Calculations on the orthorhombic MoO₃ (100)/trigonal CaZn₂P₂ (10-11) interface with r²SCAN+rVV10 with HSE06 band edges yield a valence band discontinuity ΔE_v (positive if higher in MoO₃) of -3.05 eV and a conduction band discontinuity ΔE_c (positive if higher in MoO₃) of -1.34 eV.

Calculations on F-43m ThNiSn(110) on I4/mcm RbN3(101) with r²SCAN+rVV10 with HSE06 band edges yield a valence band discontinuity ΔE_v (positive if higher in ThNiSn) of 2.95 eV and a conduction band discontinuity ΔE_c (positive if higher in ThNiSn) of -2.38 eV.

With r²SCAN+rVV10 with HSE06 band edges, we obtain for Fm-3m TmN(100) on Pnna GeAsSe(001) (remark: 4f levels left out) a valence band discontinuity ΔE_v (positive if higher in TmN) of 1.34 eV and a conduction band discontinuity ΔE_c (positive if higher in TmN) of -0.000746 eV.

With r²SCAN+rVV10 with HSE06 band edges, we obtain for the anti-Ruddlesden-Popper Ca₄P₂O (110)/tetragonal CuGaS₂ (101) interface a valence band discontinuity ΔE_v (positive if higher in Ca₄P₂O) of 1.08 eV and a conduction band discontinuity ΔE_c (positive if higher in Ca₄P₂O) of 0.928 eV.

With r²SCAN+rVV10 with HSE06 band edges, we obtain for the tetragonal CsAgO (110)/tetragonal SrWO₄ (001) interface a valence band discontinuity ΔE_v (positive if higher in CsAgO) of 2.66 eV and a conduction band discontinuity ΔE_c (positive if higher in CsAgO) of -0.560 eV.

With r²SCAN+rVV10 with HSE06 band edges, we obtain for the monoclinic Ta₂O₅ (100)/rhombohedral MgB₉N (0001) interface a valence band discontinuity ΔE_v (positive if higher in Ta₂O₅) of -2.50 eV and a conduction band discontinuity ΔE_c (positive if higher in Ta₂O₅) of -0.165 eV.

With r²SCAN+rVV10 with HSE06 band edges, we obtain for the tetragonal CuBSe₂ (101)/palmierite-type Ba₃V₂O₈ (01-12) interface a valence band discontinuity ΔE_v (positive if higher in CuBSe₂) of 3.02 eV and a conduction band discontinuity ΔE_c (positive if higher in CuBSe₂) of 0.0258 eV.

Calculations on the hexagonal Mg₃BN₃ (10-12)/tetragonal Ca₂ZnN₂ (001) interface with r²SCAN+rVV10 with HSE06 band edges yield a valence band discontinuity ΔE_v (positive if higher in Mg₃BN₃) of -0.706 eV and a conduction band discontinuity ΔE_c (positive if higher in Mg₃BN₃) of 0.274 eV.

Calculations on the cubic CdS (110)/PbFCl-type LaSF (001) interface with r²SCAN+rVV10 with HSE06 band edges yield a valence band discontinuity ΔE_v (positive if higher in CdS) of 0.589 eV and a conduction band discontinuity ΔE_c (positive if higher in CdS) of 0.346 eV.

Calculations on the cubic PbS (100)/tetragonal CaHCl (001) interface with r²SCAN+rVV10 with HSE06 band edges yield a valence band discontinuity ΔE_v (positive if higher in PbS) of 2.75 eV and a conduction band discontinuity ΔE_c (positive if higher in PbS) of -1.73 eV.

With r²SCAN+rVV10 with HSE06 band edges, we obtain for the tetragonal Cu₂ZnGeS₄ (001)/monoclinic AlGa₃N₄ (010) [wurtzite (11-20)] interface a valence band discontinuity ΔE_v (positive if higher in Cu₂ZnGeS₄) of 0.710 eV and a conduction band discontinuity ΔE_c (positive if higher in Cu₂ZnGeS₄) of -1.36 eV.

With r²SCAN+rVV10 with HSE06 band edges, we obtain for the scheelite-type CaZnF₄ (001)/cubic MgS (100) interface a valence band discontinuity ΔE_v (positive if higher in CaZnF₄) of -3.31 eV and a conduction band discontinuity ΔE_c (positive if higher in CaZnF₄) of 0.675 eV.

Calculations on the monoclinic Li₃TaO₄ (001)/cubic Si (100) interface with r²SCAN+rVV10 with HSE06 band edges yield a valence band discontinuity ΔE_v (positive if higher in Li₃TaO₄) of -4.42 eV and a conduction band discontinuity ΔE_c (positive if higher in Li₃TaO₄) of 0.618 eV.

Calculations on the orthorhombic AgCu₂PS₄ (010)/tetragonal CuGaS₂ (101) interface, coincidence cell 2 with r²SCAN+rVV10 with HSE06 band edges yield a valence band discontinuity ΔE_v (positive if higher in AgCu₂PS₄) of -0.545 eV and a conduction band discontinuity ΔE_c (positive if higher in AgCu₂PS₄) of -0.235 eV.

With r²SCAN+rVV10 with HSE06 band edges, we obtain for the cubic AgBr (100)/hexagonal LiO (10-12) interface a valence band discontinuity ΔE_v (positive if higher in AgBr) of 0.549 eV and a conduction band discontinuity ΔE_c (positive if higher in AgBr) of -1.87 eV.

Calculations on P-3m1 MgI2(01-11) on Pnma BaH2(100) with r²SCAN+rVV10 with HSE06 band edges yield a valence band discontinuity ΔE_v (positive if higher in MgI₂) of -0.612 eV and a conduction band discontinuity ΔE_c (positive if higher in MgI₂) of -0.357 eV.